Simulation summary

aqueous hydrolysis of the Si-N bond of Si(OH)₃-NHSiH₃ (Si3N4 cluster model) assisted by ethylenediamine (EDA), 3 further explicit waters, etchant at 1 mol/L, associative path; r2SCAN-D4/SMD//B3LYP-D4 (remark: this method missed its lab check); reactant-complex free energy at 25 °C, referenced to the free reactants: -7.8 kJ mol⁻¹; G(TS1) − G(separated reactants) for Si–O bond formation with H transfer at 25 °C: 41.3 kJ mol⁻¹; Gibbs energy change from the separated reactants to the first intermediate (adduct) at 25 °C: 30.4 kJ mol⁻¹; free energy of the hydrogen-transfer transition state TS2 with respect to the isolated reactants at 25 °C: 51.2 kJ mol⁻¹; ΔG of the second intermediate vs. separated reactants (adduct, 25 °C): 18.1 kJ mol⁻¹; free energy of the third transition state (Si-N bond breaking) with respect to the isolated reactants at 25 °C: 19.9 kJ mol⁻¹
Si–O bond cleavage in Si(OH)₂F-OSi(OH)₃ (SiO₂ cluster model) by acetic acid in aqueous solution, 3 further explicit waters, etchant at 1 mol/L, associative path; ωB97M-V/SMD//B3LYP-D4 (remark: this method missed its lab check); reactant-complex free energy at 25 °C, referenced to the free reactants: 6.4 kJ mol⁻¹; G(TS1) − G(separated reactants) for Si–O formation at 25 °C: 33.7 kJ mol⁻¹; Gibbs energy change from the separated reactants to the first intermediate (adduct) at 25 °C: 31.8 kJ mol⁻¹; free energy of the hydrogen-transfer transition state TS2 with respect to the isolated reactants at 25 °C: 68.6 kJ mol⁻¹; ΔG of the second intermediate vs. separated reactants (adduct, 25 °C): 66.5 kJ mol⁻¹; free energy of the third transition state (Si-O bond breaking) with respect to the isolated reactants at 25 °C: 70.9 kJ mol⁻¹
cleavage of the Si–O bond by H₂O₂ (O–O bond retained) in water for the Si(OH)₂F-OSi(OH)₃ cluster model of SiO₂, 3 further explicit waters, etchant at 1 mol/L, associative path; PBE0-D3(BJ)/SMD//B3LYP-D4 (remark: this method missed its lab check); reactant-complex free energy at 25 °C, referenced to the free reactants: 4.5 kJ mol⁻¹; G(TS1) − G(separated reactants) for Si–O bond formation with H transfer at 25 °C: 44.4 kJ mol⁻¹; Gibbs energy change from the separated reactants to the first intermediate (adduct) at 25 °C: 44.0 kJ mol⁻¹; free energy of the hydrogen-transfer transition state TS2 with respect to the isolated reactants at 25 °C: 70.2 kJ mol⁻¹; ΔG of the second intermediate vs. separated reactants (adduct, 25 °C): 72.6 kJ mol⁻¹; free energy of the third transition state (Si-O bond breaking) with respect to the isolated reactants at 25 °C: 77.8 kJ mol⁻¹
aqueous Si-Sn scission with OH⁻ as the etching species (SiH₃-SnH₃ cluster for SiGeSn), 3 further explicit waters, etchant at 1 mol/L, associative path; r2SCAN-D4/SMD//B3LYP-D4 (remark: this method missed its lab check); reactant-complex free energy at 25 °C, referenced to the free reactants: 32.6 kJ mol⁻¹; G(TS1) − G(separated reactants) for Si–O formation at 25 °C: 51.3 kJ mol⁻¹; Gibbs energy change from the separated reactants to the first intermediate (adduct) at 25 °C: 39.0 kJ mol⁻¹; relative free energy of TS2 at 25 °C (Si-Sn cleavage, separated reactants taken as zero): 40.5 kJ mol⁻¹; G_rel of intermediate 2 after bond scission and attachment of a new group to the center (25 °C, reference: separated reactants): -30.8 kJ mol⁻¹; Gibbs free energy of TS3 (H transfer) relative to the separated reactants at 25 °C: -3.3 kJ mol⁻¹
the aqueous cleavage of the Si-N bond of Si(NHSiH3)2(NH2)-NHSiH3 (a cluster model of silicon nitride) by F⁻, 3 further explicit waters, etchant at 1 mol/L, associative path; ωB97M-V/C-PCM//B3LYP-D4 (remark: this method missed its lab check); reactant-complex free energy at 25 °C, referenced to the free reactants: 25.5 kJ mol⁻¹; G(TS1) − G(separated reactants) for Si–F formation at 25 °C: 55.5 kJ mol⁻¹; Gibbs energy change from the separated reactants to the first intermediate (adduct) at 25 °C: 41.9 kJ mol⁻¹; free energy of the hydrogen-transfer transition state TS2 with respect to the isolated reactants at 25 °C: 74.5 kJ mol⁻¹; ΔG of the second intermediate vs. separated reactants (adduct, 25 °C): 70.8 kJ mol⁻¹; free energy of the third transition state (Si-N bond breaking) with respect to the isolated reactants at 25 °C: 80.3 kJ mol⁻¹
F⁻-mediated splitting of Ti(OH)₂F-OTi(OH)₃ (TiO₂ model cluster) at its Ti–O bond under aqueous conditions, 3 further explicit waters, etchant at 1 mol/L, a path on which the metal first binds the new group; LC-ωPBE-D3(BJ)/SMD//B3LYP-D4 (remark: this method missed its lab check; includes the metal's uptake of water; the metal may hold too few waters; forms with a further bridge, which can be much lower, were left out); reactant-complex free energy at 25 °C, referenced to the free reactants: 1.8 kJ mol⁻¹; G(TS1) − G(separated reactants) for Ti–F formation at 25 °C: 24.8 kJ mol⁻¹; Gibbs free energy of the first intermediate (bond intact, new non-water ligand on the metal) relative to the separated reactants at 25 °C: -27.8 kJ mol⁻¹; free energy of the hydrogen-transfer transition state TS2 with respect to the isolated reactants at 25 °C: 5.8 kJ mol⁻¹; relative Gibbs energy ΔG of INT2 (bond uncleaved, incoming non-water group bound to the metal, 25 °C, separated reactants as zero): -8.8 kJ mol⁻¹; free energy of the third transition state (Ti-O bond breaking) with respect to the isolated reactants at 25 °C: 16.5 kJ mol⁻¹
the aqueous cleavage of the Si-O bond of Si(OSiH3)2(OH)-OSiH3 (a cluster model of SiO2) by water (helped by F⁻), 3 further explicit waters, etchant at 1 mol/L, associative path; PBE0-D3(BJ)/SMD//B3LYP-D4 (remark: this method missed its lab check); reactant-complex free energy at 25 °C, referenced to the free reactants: 19.3 kJ mol⁻¹; G(TS1) − G(separated reactants) for Si–O formation at 25 °C: 61.4 kJ mol⁻¹; Gibbs energy change from the separated reactants to the first intermediate (adduct) at 25 °C: 55.6 kJ mol⁻¹; G(TS2, 2 H transfers) − G(separated reactants) at 25 °C: 66.1 kJ mol⁻¹; ΔG of the second intermediate vs. separated reactants (adduct, 25 °C): 59.0 kJ mol⁻¹; Gibbs free energy of the third intermediate (adduct) relative to the separated reactants at 25 °C: 66.8 kJ mol⁻¹
aqueous In-P scission with HCl as the etching species (In(OH)₂(H₂O)-PH₂ cluster for InP), 3 further explicit waters, etchant at 1 mol/L, its parts already together, a path on which the metal first binds the new group; LC-ωPBE-D3(BJ)/SMD//B3LYP-D4 (remark: this method missed its lab check; includes the metal's uptake of water; the metal may hold too few waters); reactant-complex free energy at 25 °C, referenced to the free reactants: -44.2 kJ mol⁻¹; G(TS1) − G(separated reactants) for In–Cl formation at 25 °C: -32.0 kJ mol⁻¹; Gibbs free energy of the first intermediate (bond intact, new non-water ligand on the metal) relative to the separated reactants at 25 °C: -74.9 kJ mol⁻¹; free energy of the hydrogen-transfer transition state TS2 with respect to the isolated reactants at 25 °C: 4.7 kJ mol⁻¹; relative Gibbs energy ΔG of INT2 (bond uncleaved, incoming non-water group bound to the metal, 25 °C, separated reactants as zero): -46.6 kJ mol⁻¹; free energy of the third transition state (In-P bond breaking) with respect to the isolated reactants at 25 °C: -39.7 kJ mol⁻¹
aqueous Si(OH)₃-SiH₃ + H₃O⁺ reaction (acid hydrolysis of the Si–Si bond in a cluster model of silicon), 3 further explicit waters, etchant at 1 mol/L, associative path; DLPNO-CCSD(T)/CBS//B3LYP-D4 plus ωB97M-V/SMD solvation (remark: this method missed its lab check; probably too high, as the hydronium must stay beside the bond); reactant-complex free energy at 25 °C, referenced to the free reactants: 30.5 kJ mol⁻¹; G(TS1) − G(separated reactants) for Si–O bond formation with H transfer at 25 °C: 88.8 kJ mol⁻¹; Gibbs free energy of the intermediate (adduct) relative to the separated reactants at 25 °C: 85.7 kJ mol⁻¹; ΔG‡ of TS2 for Si–Si scission with 3 H transfers at 25 °C, measured from the separated reactants: 154.0 kJ mol⁻¹; relative Gibbs energy of the post-reaction complex (25 °C, separated reactants as zero): -65.3 kJ mol⁻¹
the aqueous cleavage of the Ge-O bond of Ge(OH)F2-OGe(OH)3 (a cluster model of GeO2) by HF, 3 further explicit waters, etchant at 1 mol/L, associative path; ωB97M-V/C-PCM//B3LYP-D4 (remark: this method missed its lab check); reactant-complex free energy at 25 °C, referenced to the free reactants: 32.9 kJ mol⁻¹; Gibbs energy change from the separated reactants to the first intermediate (adduct) at 25 °C: -8.7 kJ mol⁻¹; ΔG of TS2 vs. separated reactants (Ge–O formation, 25 °C): 16.4 kJ mol⁻¹; ΔG of the second intermediate vs. separated reactants (adduct, 25 °C): -15.8 kJ mol⁻¹; Gibbs free energy of the third intermediate (adduct) relative to the separated reactants at 25 °C: -7.4 kJ mol⁻¹; ΔG for forming the fourth intermediate, an adduct, from the isolated reactants at 25 °C: 7.8 kJ mol⁻¹
the aqueous cleavage of the Zr-O bond of Zr(OH)3-OZr(OH)3 (a cluster model of ZrO2) by HF2⁻ with NH4⁺, 3 further explicit waters, etchant at 1 mol/L, its parts already together, a path on which the metal first binds the new group; ωB97M-V/SMD//B3LYP-D4 (remark: this method missed its lab check; includes the metal's uptake of water; the metal may hold too few waters; forms with a further bridge, which can be much lower, were left out); reactant-complex free energy at 25 °C, referenced to the free reactants: -46.1 kJ mol⁻¹; G(TS1) − G(separated reactants) for Zr–F formation at 25 °C: -33.4 kJ mol⁻¹; Gibbs free energy of the first intermediate (bond intact, new non-water ligand on the metal) relative to the separated reactants at 25 °C: -102.0 kJ mol⁻¹; G(TS2, 2 H transfers) − G(separated reactants) at 25 °C: -54.3 kJ mol⁻¹; relative Gibbs energy ΔG of INT2 (bond uncleaved, incoming non-water group bound to the metal, 25 °C, separated reactants as zero): -89.8 kJ mol⁻¹; G_rel of intermediate 3 (bond intact, new non-H2O ligand on metal, zero at separated reactants, 25 °C): -154.5 kJ mol⁻¹
acidic Si–O hydrolysis (cluster: Si(OH)₂F-OSiH₃, model for: SiO₂, etchant: aq. H₃O⁺), 4 further explicit waters, etchant at 1 mol/L, associative path; r2SCAN-D4/SMD//B3LYP-D4 (remark: this method missed its lab check; probably too high, as the hydronium must stay beside the bond); reactant-complex free energy at 25 °C, referenced to the free reactants: 14.4 kJ mol⁻¹; G(TS1) − G(separated reactants) for Si–O formation at 25 °C: 51.7 kJ mol⁻¹; Gibbs energy change from the separated reactants to the first intermediate (adduct) at 25 °C: 40.9 kJ mol⁻¹; ΔG of the second intermediate vs. separated reactants (adduct, 25 °C): 56.5 kJ mol⁻¹; Gibbs free energy of TS3 (H transfer) relative to the separated reactants at 25 °C: 61.7 kJ mol⁻¹; Gibbs free energy of the third intermediate (adduct) relative to the separated reactants at 25 °C: 61.0 kJ mol⁻¹
the aqueous cleavage of the Ge-H bond of GeH(GeH3)2-H (a cluster model of germanium) by HF, 3 further explicit waters, etchant at 1 mol/L, direct path with no adduct; r2SCAN-D4/SMD//B3LYP-D4 (remark: this method missed its lab check); reactant-complex free energy at 25 °C, referenced to the free reactants: 28.5 kJ mol⁻¹; G(TS) − ΣG(isolated reactants) at 25 °C for Ge–F formation and Ge–H scission with transfer of 4 H: 128.6 kJ mol⁻¹; relative Gibbs energy of the post-reaction complex (25 °C, separated reactants as zero): 22.0 kJ mol⁻¹
Si–O bond cleavage by aqueous HF₂⁻ in the low-k organosilicate cluster model Si(OSiH₃)(CH₃)₂-OSiH₃, 3 further explicit waters, etchant at 1 mol/L, associative path; ωB97M-V/SMD//B3LYP-D4 (remark: this method missed its lab check); reactant-complex free energy at 25 °C, referenced to the free reactants: 32.3 kJ mol⁻¹; G(TS1) − G(separated reactants) for Si–F formation at 25 °C: 79.5 kJ mol⁻¹; Gibbs free energy of the intermediate (adduct) relative to the separated reactants at 25 °C: 55.5 kJ mol⁻¹; relative Gibbs energy of TS2 (Si-O cleavage and H transfer, 25 °C, separated reactants = 0): 69.0 kJ mol⁻¹; relative Gibbs energy of the post-reaction complex (25 °C, separated reactants as zero): 30.5 kJ mol⁻¹
the aqueous oxidation of the Si-Ge bond of SiF3-GeH3 (a cluster model of SiGe) by H2O2, 3 further explicit waters, etchant at 1 mol/L, multistep oxidation; ωB97M-V/C-PCM//B3LYP-D4 (remark: this method missed its lab check); reactant-complex free energy at 25 °C, referenced to the free reactants: 26.5 kJ mol⁻¹; G(TS1) − G(separated reactants) for Si–O bond formation with H transfer at 25 °C: 36.7 kJ mol⁻¹; Gibbs free energy of the intermediate (adduct) relative to the separated reactants at 25 °C: 42.5 kJ mol⁻¹; ΔG(TS2) vs. separated reactants (Ge–O forming, Si–Ge and O–O breaking, H transfer, 25 °C): 68.3 kJ mol⁻¹; relative Gibbs energy of the post-reaction complex (25 °C, separated reactants as zero): -444.0 kJ mol⁻¹
aqueous Si–N cleavage of the Si(OH)₃-N(SiH₃)₂ cluster model of SiN_x with water as the reactant and NH₃ as the promoter, 3 further explicit waters, etchant at 1 mol/L, associative path; PBE0-D3(BJ)/SMD//B3LYP-D4 (remark: this method missed its lab check); reactant-complex free energy at 25 °C, referenced to the free reactants: 2.5 kJ mol⁻¹; G(TS1) − G(separated reactants) for Si–O bond formation with H transfer at 25 °C: 56.7 kJ mol⁻¹; Gibbs free energy of the intermediate (adduct) relative to the separated reactants at 25 °C: 47.5 kJ mol⁻¹; relative Gibbs energy of TS2 (Si-N cleavage and H transfer, 25 °C, separated reactants = 0): 70.4 kJ mol⁻¹; relative Gibbs energy of the post-reaction complex (25 °C, separated reactants as zero): -8.9 kJ mol⁻¹
the aqueous cleavage of the Si-O bond of SiF3-OSi(OH)3 (a cluster model of SiO2) by H3PO4 with H3O⁺, 3 further explicit waters, etchant at 1 mol/L, its parts already together, associative path; PBE0-D3(BJ)/SMD//B3LYP-D4 (remark: this method missed its lab check); reactant-complex free energy at 25 °C, referenced to the free reactants: 17.4 kJ mol⁻¹; Gibbs energy change from the separated reactants to the first intermediate (adduct) at 25 °C: 15.5 kJ mol⁻¹; ΔG of the second intermediate vs. separated reactants (adduct, 25 °C): 45.5 kJ mol⁻¹; Gibbs free energy of the third intermediate (adduct) relative to the separated reactants at 25 °C: 48.0 kJ mol⁻¹; ΔG‡ of TS4 (Si–O bond scission) measured from the separated reactants at 25 °C: 53.0 kJ mol⁻¹; relative Gibbs energy of the post-reaction complex (25 °C, separated reactants as zero): 23.0 kJ mol⁻¹
aqueous Y-O scission with HCl as the etching species (Y(OH)₂(H₂O)-OY(OH)₂(H₂O) cluster for Y₂O₃), 3 further explicit waters, etchant at 1 mol/L, its parts already together, a path on which the metal first binds the new group; ωB97M-V/SMD//B3LYP-D4 (remark: this method missed its lab check; includes the metal's uptake of water; the metal may hold too few waters; forms with a further bridge, which can be much lower, were left out); reactant-complex free energy at 25 °C, referenced to the free reactants: -140.9 kJ mol⁻¹; G(TS1) − G(separated reactants) for Y–Cl formation at 25 °C: -121.5 kJ mol⁻¹; relative free energy of the pre-cleavage intermediate carrying a new non-aqua ligand on the metal (25 °C, sum of isolated reactants set to zero): -132.7 kJ mol⁻¹; relative free energy of TS2 at 25 °C (Y-O cleavage, separated reactants taken as zero): -85.5 kJ mol⁻¹; relative Gibbs energy of the post-reaction complex (25 °C, separated reactants as zero): -94.4 kJ mol⁻¹
aqueous reaction of water with the GeO₂ model cluster Ge(OH)₂F-OGe(OH)₃ that breaks the Ge–O bond, 3 further explicit waters, in pure water, associative path; r2SCAN-D4/SMD//B3LYP-D4 (remark: this method missed its lab check); reactant-complex free energy at 25 °C, referenced to the free reactants: -6.8 kJ mol⁻¹; G(TS1) − G(separated reactants) for Ge–O formation at 25 °C: 7.6 kJ mol⁻¹; Gibbs energy change from the separated reactants to the first intermediate (adduct) at 25 °C: -7.3 kJ mol⁻¹; ΔG of the second intermediate vs. separated reactants (adduct, 25 °C): -8.4 kJ mol⁻¹; Gibbs free energy of TS3 (H transfer) relative to the separated reactants at 25 °C: -7.7 kJ mol⁻¹; Gibbs free energy of the third intermediate (adduct) relative to the separated reactants at 25 °C: 0.0 kJ mol⁻¹
F⁻-assisted Ge–Si bond oxidation by H₂O₂ in water for the Ge(SiH₃)(OH)₂-SiH₃ cluster model of SiGe, 3 further explicit waters, etchant at 1 mol/L, its parts already together, multistep oxidation; ωB97M-V/SMD//B3LYP-D4 (remark: this method missed its lab check); reactant-complex free energy at 25 °C, referenced to the free reactants: 15.2 kJ mol⁻¹; Gibbs free energy of the first intermediate (bond intact) relative to the separated reactants at 25 °C: 2.3 kJ mol⁻¹; Gibbs energy of the second transition state relative to the separated reactants (Si-O forms, Ge-Si breaks and H transfer, 25 °C): 33.5 kJ/mol; ΔG of IM2 relative to isolated reactants at 25 °C (bond broken, vacated site empty): -0.2 kJ mol⁻¹; free energy of the third transition state (Si-F bond breaking) with respect to the isolated reactants at 25 °C: 51.9 kJ mol⁻¹; Gibbs energy of the third intermediate relative to the separated reactants (with the bond broken and nothing in its place, 25 °C): 28.5 kJ/mol
H₃PO₄-assisted hydrolysis of the Si–N bond in the SiCN cluster model Si(OH)₃-NHCH₃ in aqueous solution, 3 further explicit waters, etchant at 1 mol/L, associative path; ωB97M-V/C-PCM//B3LYP-D4 (remark: this method missed its lab check); reactant-complex free energy at 25 °C, referenced to the free reactants: -13.4 kJ mol⁻¹; G(TS1) − G(separated reactants) for Si–O formation at 25 °C: -1.9 kJ mol⁻¹; Gibbs energy change from the separated reactants to the first intermediate (adduct) at 25 °C: -11.4 kJ mol⁻¹; ΔG of the second intermediate vs. separated reactants (adduct, 25 °C): -15.5 kJ mol⁻¹; free energy of the third transition state (Si-N bond breaking) with respect to the isolated reactants at 25 °C: -1.0 kJ mol⁻¹; relative Gibbs energy of the post-reaction complex (25 °C, separated reactants as zero): -83.2 kJ mol⁻¹
the aqueous cleavage of the Sn-O bond of Sn(OH)3-OSn(OH)3 (a cluster model of SnO2) by F⁻, no further explicit waters, etchant at 1 mol/L, a path on which the metal first binds the new group; r2SCAN-D4/SMD//B3LYP-D4 (remark: this method missed its lab check; includes the metal's uptake of water; the metal may hold too few waters; with so few waters the separated reactants lie too high, so the etchant seems too reactive; forms with a further bridge, which can be much lower, were left out); reactant-complex free energy at 25 °C, referenced to the free reactants: -61.9 kJ mol⁻¹; relative free energy of the pre-cleavage intermediate carrying a new non-aqua ligand on the metal (25 °C, sum of isolated reactants set to zero): -128.4 kJ mol⁻¹; relative free energy of TS2 at 25 °C (Sn-O cleavage, separated reactants taken as zero): -23.8 kJ mol⁻¹; relative Gibbs energy of the post-reaction complex (25 °C, separated reactants as zero): -31.9 kJ mol⁻¹
the aqueous cleavage of the Si-N bond of Si(NH2)2F-NHSiH3 (a cluster model of silicon nitride) by water (helped by F⁻), 3 further explicit waters, etchant at 1 mol/L, associative path; ωB97M-V/SMD//B3LYP-D4 (remark: this method missed its lab check); reactant-complex free energy at 25 °C, referenced to the free reactants: 21.6 kJ mol⁻¹; G(TS1) − G(separated reactants) for Si–O bond formation with H transfer at 25 °C: 61.8 kJ mol⁻¹; Gibbs energy change from the separated reactants to the first intermediate (adduct) at 25 °C: 44.7 kJ mol⁻¹; G(TS2, 2 H transfers) − G(separated reactants) at 25 °C: 52.7 kJ mol⁻¹; ΔG of the second intermediate vs. separated reactants (adduct, 25 °C): -15.0 kJ mol⁻¹; free energy at 25 °C of the third activated complex (2 hydrogen transfers) with the separated reactants taken as zero: 54.4 kJ mol⁻¹
aqueous cleavage of the Si-Si bond of Si(OSiH3)(SiH3)(OH)-SiH3 (a cluster model of silicon with oxygen) by HF2⁻, 3 further explicit waters, etchant at 1 mol/L, associative path; LC-ωPBE-D3(BJ)/SMD//B3LYP-D4 (remark: this method missed its lab check); reactant-complex free energy at 25 °C, referenced to the free reactants: 25.5 kJ mol⁻¹; Gibbs energy change at 25 °C on going from the separated reactants to transition state 1 (Si-F formation accompanied by 2 H transfers): 44.5 kJ mol⁻¹; Gibbs energy change from the separated reactants to the first intermediate (adduct) at 25 °C: 41.1 kJ mol⁻¹; G(TS2) − G(separated reactants) for the Si–Si bond-breaking step at 25 °C: 71.7 kJ mol⁻¹; G_rel of intermediate 2 after bond scission and attachment of a new group to the center (25 °C, reference: separated reactants): 57.0 kJ mol⁻¹; Gibbs free energy of TS3 (H transfer) relative to the separated reactants at 25 °C: 57.8 kJ mol⁻¹
rupture of the silicon–oxygen bond of the low-k organosilicate model compound Si(CH₃)₂(OH)-OH by the combined action of HF and H₃O⁺ in an aqueous medium, 3 further explicit waters, etchant at 1 mol/L, its parts already together, direct path with no adduct; r2SCAN-D4/SMD//B3LYP-D4 (remark: this method missed its lab check); reactant-complex free energy at 25 °C, referenced to the free reactants: 11.0 kJ mol⁻¹; ΔG(TS) vs. isolated reactants at 25 °C (Si–F formation, Si–O scission, 3 H transfers): 56.4 kJ mol⁻¹; relative Gibbs energy of the post-reaction complex (25 °C, separated reactants as zero): -13.8 kJ mol⁻¹
the aqueous cleavage of the In-Sb bond of In(OH)2(H2O)-SbH2 (a cluster model of InSb) by H3PO4, 3 further explicit waters, etchant at 1 mol/L, a path on which the metal first binds the new group; LC-ωPBE-D3(BJ)/SMD//B3LYP-D4 (remark: this method missed its lab check; includes the metal's uptake of water; the metal may hold too few waters); reactant-complex free energy at 25 °C, referenced to the free reactants: -43.7 kJ mol⁻¹; G(TS1) − G(separated reactants) for In–O formation at 25 °C: -17.1 kJ mol⁻¹; Gibbs free energy of the first intermediate (bond intact, new non-water ligand on the metal) relative to the separated reactants at 25 °C: -64.8 kJ mol⁻¹; G(TS2, 2 H transfers) − G(separated reactants) at 25 °C: 35.4 kJ mol⁻¹; relative Gibbs energy ΔG of INT2 (bond uncleaved, incoming non-water group bound to the metal, 25 °C, separated reactants as zero): -9.8 kJ mol⁻¹; free energy of the third transition state (In-Sb bond breaking) with respect to the isolated reactants at 25 °C: 4.5 kJ mol⁻¹
H₃PO₄-assisted hydrolysis of the Si–N bond of Si(NH₂)-NH at a corner of the Si₄(NH)₆ cage (silicon nitride cluster model, other corners H-terminated) in aqueous solution, 3 further explicit waters, etchant at 1 mol/L, associative path; ωB97M-V/SMD//B3LYP-D4 (remark: this method missed its lab check); reactant-complex free energy at 25 °C, referenced to the free reactants: -4.1 kJ mol⁻¹; G(TS1) − G(separated reactants) for Si–O formation at 25 °C: 10.9 kJ mol⁻¹; Gibbs free energy of the intermediate (adduct) relative to the separated reactants at 25 °C: -1.0 kJ mol⁻¹; relative Gibbs energy of TS2 (Si-N cleavage and H transfer, 25 °C, separated reactants = 0): -0.9 kJ mol⁻¹; relative Gibbs energy of the post-reaction complex (25 °C, separated reactants as zero): -99.5 kJ mol⁻¹
aqueous oxidation of the Si-Si bond of SiF-Si at a corner of a ten-atom cage cut from silicon and capped with H, as on a (111) face (a cluster model of silicon) by peracetic acid, 3 further explicit waters, etchant at 1 mol/L, multistep oxidation; LC-ωPBE-D3(BJ)/SMD//B3LYP-D4 (remark: this method missed its lab check); reactant-complex free energy at 25 °C, referenced to the free reactants: 22.6 kJ mol⁻¹; Gibbs free energy of the intermediate (adduct) relative to the separated reactants at 25 °C: 75.4 kJ mol⁻¹; Gibbs free energy of TS2 (Si–O formation, Si–Si and O–O cleavage, H transfer) relative to the separated reactants at 25 °C: 104.0 kJ mol⁻¹; relative Gibbs energy of the post-reaction complex (25 °C, separated reactants as zero): -469.9 kJ mol⁻¹
Si–Si bond rupture in aqueous medium with HF as the etching species (silicon represented by the cluster SiH₂(OH)–SiH₂SiH₃), 3 further explicit waters, etchant at 1 mol/L, associative path; PBE0-D3(BJ)/SMD//B3LYP-D4 (remark: this method missed its lab check); reactant-complex free energy at 25 °C, referenced to the free reactants: 17.7 kJ mol⁻¹; G(TS1) − G(separated reactants) for Si–F bond formation with H transfer at 25 °C: 57.6 kJ mol⁻¹; Gibbs energy change from the separated reactants to the first intermediate (adduct) at 25 °C: 48.2 kJ mol⁻¹; G(TS2) − G(separated reactants) for the Si–Si bond-breaking step at 25 °C: 77.9 kJ mol⁻¹; G_rel of intermediate 2 after bond scission and attachment of a new group to the center (25 °C, reference: separated reactants): 63.0 kJ mol⁻¹; relative Gibbs energy of the post-reaction complex (25 °C, separated reactants as zero): -74.8 kJ mol⁻¹
Si–O bond scission by H₃PO₄ in water for the SiH(OH)₂–OSiH₃ cluster model of hydrogen silsesquioxane (HSQ), 3 further explicit waters, etchant at 1 mol/L, associative path; ωB97M-V/C-PCM//B3LYP-D4 (remark: this method missed its lab check); reactant-complex free energy at 25 °C, referenced to the free reactants: 12.1 kJ mol⁻¹; G(TS1) − G(separated reactants) for Si–O formation at 25 °C: 47.2 kJ mol⁻¹; Gibbs energy change from the separated reactants to the first intermediate (adduct) at 25 °C: 41.1 kJ mol⁻¹; free energy of the hydrogen-transfer transition state TS2 with respect to the isolated reactants at 25 °C: 68.1 kJ mol⁻¹; ΔG of the second intermediate vs. separated reactants (adduct, 25 °C): 61.7 kJ mol⁻¹; free energy of the third transition state (Si-O bond breaking) with respect to the isolated reactants at 25 °C: 63.0 kJ mol⁻¹
Si-N bond-breaking reaction between the SiON model cluster Si(NHSiH₃)(OSiH₃)(OH)-NHSiH₃ and water in aqueous solution, 3 further explicit waters, in pure water, associative path; LC-ωPBE-D3(BJ)/SMD//B3LYP-D4 (remark: this method missed its lab check); reactant-complex free energy at 25 °C, referenced to the free reactants: 16.3 kJ mol⁻¹; Gibbs energy change from the separated reactants to the first intermediate (adduct) at 25 °C: 84.6 kJ mol⁻¹; ΔG of the second intermediate vs. separated reactants (adduct, 25 °C): 27.5 kJ mol⁻¹; relative Gibbs energy of the post-reaction complex (25 °C, separated reactants as zero): -9.8 kJ mol⁻¹
the aqueous cleavage of the Si-Si bond of Si(OH)3-SiH3 (a cluster model of silicon) by OH⁻ with N(CH3)4⁺, 3 further explicit waters, etchant at 1 mol/L, its parts already together, associative path; PBE0-D3(BJ)/SMD//B3LYP-D4 (remark: this method missed its lab check); reactant-complex free energy at 25 °C, referenced to the free reactants: -24.6 kJ mol⁻¹; G(TS1) − G(separated reactants) for Si–O formation at 25 °C: 33.5 kJ mol⁻¹; Gibbs energy change from the separated reactants to the first intermediate (adduct) at 25 °C: 13.2 kJ mol⁻¹; G(TS2) − G(separated reactants) for the Si–Si bond-breaking step at 25 °C: 10.8 kJ mol⁻¹; G_rel of intermediate 2 after bond scission and attachment of a new group to the center (25 °C, reference: separated reactants): -30.5 kJ mol⁻¹; Gibbs free energy of TS3 (H transfer) relative to the separated reactants at 25 °C: -23.9 kJ mol⁻¹